Relaxed structures from a DFT study of Cd substituting for Ti at the (11-21)[1-100] symmetric tilt grain boundary in hcp Ti; one Cd atom per 0.25 nm² of boundary, pulled along its normal at 0 K with the lateral lattice held, 36-site bicrystal 5.1 Å across at its narrowest with boundaries 13 Å apart

They can include metastable forms, forms that only their symmetry keeps from distorting, and reference structures, such as a clean host or a free molecule. Many lattices were held, and may come from another functional. Learned potentials proposed many of the starting structures, and made any amorphous part.

A periodic cell (36 Ti atoms), relaxed in RPBE with the lattice held, which leaves a tensile stress of 15.3 GPa along z:
36
Lattice="5.1397 0 0 2.5699 4.9176 0 0 0 32.0251" pbc="T T T"
Ti 3.96 1.812 0.895
Ti 0.667 0.086 2.422
Ti 5.485 3.209 3.046
Ti 3.549 1.075 4.08
Ti 3.57 4.105 5.17
Ti 5.58 2.019 5.993
Ti 6.21 4.76 6.897
Ti 3.039 2.584 7.736
Ti 1.05 0.436 8.571
Ti 5.565 3.173 9.441
Ti 3.654 0.977 10.258
Ti 3.022 3.711 11.058
Ti 1.005 1.565 11.907
Ti 5.711 4.4 12.877
Ti 3.606 2.315 13.74
Ti 0.331 0.114 14.506
Ti 6.34 2.772 15.371
Ti 2.946 0.505 15.968
Ti 3.744 3.112 16.908
Ti 7.04 4.84 18.435
Ti 2.218 1.716 19.061
Ti 4.157 3.851 20.093
Ti 4.134 0.825 21.183
Ti 2.124 2.909 22.003
Ti 1.498 0.166 22.906
Ti 4.663 2.338 23.75
Ti 6.659 4.484 24.59
Ti 2.145 1.746 25.451
Ti 4.046 3.95 26.271
Ti 4.684 1.218 27.066
Ti 6.704 3.365 27.906
Ti 1.991 0.523 28.894
Ti 4.104 2.606 29.758
Ti 7.374 4.802 30.515
Ti 1.362 2.148 31.388
Ti 4.758 4.416 31.983
